DFT results

Calculations on AlNi2V [Fm-3m] with RPA@PBEsol (remark: doubtful: it includes the strain energy of another functional's geometry) yield a formation energy from the elements of -0.39 eV atom⁻¹.